Computed values

rhombohedral Ca3 Pd2 (space group R-3), neutral Pd-on-Ca antisite (PdCa) (14-fold site), Ca-rich environment, 30 atoms per supercell
functional: PET-OMat-S (machine-learned potential)
E_f: 1.89 eV

BaAuZnIn (space group R3m), neutral Zn-on-Au antisite, 32-atom cell, from the pure elements
functional: GGA-PBEsol
E_f: 0.88 eV

monoclinic As1 S1 Sn4 Te2 (space group P2/m), neutral Sn vacancy (VSn) (next to 1 As, 2 S and 3 Te), vs. pure elements, 32 atoms/cell
functional: r²SCAN
E_f: 0.39 eV

La3Pt2NiZn3 (space group P-62m), neutral Pt vacancy, 27-atom cell, from the pure elements
functional: r²SCAN+rVV10+SOC
remark: doubtful: it includes the strain energy of another functional's geometry
E_f: 2.18 eV

tetragonal Mg1 Ni1 Pt2 (space group P4/mmm), neutral Ni-on-Pt antisite (NiPt), vs. pure elements, 32 atoms/cell
functional: r²SCAN
E_f: 0.96 eV

K2PdO2 (space group Cmc21), neutral O vacancy (7-fold site), 30-atom cell, from the pure elements
functional: r²SCAN
E_f: 3.42 eV

trigonal Al4 As3 In2 Sb3 (space group P3m1), neutral Al-on-Sb antisite (AlSb) (site 2 of 3), vs. pure elements, 48 atoms/cell
functional: PET-OMat-S+D3(BJ) (machine-learned potential)
E_f: 2.32 eV

rhombohedral Al1 Bi2 Ga1 (space group R3m), neutral Bi vacancy (VBi) (next to 3 Al and 1 Ga), vs. pure elements, 28 atoms/cell
functional: HSE06
remark: doubtful: it includes the strain energy of another functional's geometry
E_f: 3.23 eV

tetragonal Mg2 Sc1 Sn1 (space group P4/mmm), neutral Sn vacancy (VSn), vs. pure elements, 32 atoms/cell
functional: PET-OMAD-S (machine-learned potential)
E_f: 2.78 eV

Zr2TiSn2Se10 (space group P3m1), neutral Zr-on-Sn antisite (site 1 of 2), 45-atom cell, from the pure elements
functional: r²SCAN
remark: doubtful: it includes the strain energy of another functional's geometry
E_f: -2.81 eV

HfTiSi4 (space group Pmma), neutral Si vacancy (site 1 of 4), 48-atom cell, from the pure elements
functional: r²SCAN
E_f: 0.47 eV

AgCuHgGeSe4 (space group I-4), neutral Ag-on-Ge antisite, 32-atom cell, from the pure elements
functional: SG4
remark: doubtful: it includes the strain energy of another functional's geometry
E_f: 1.64 eV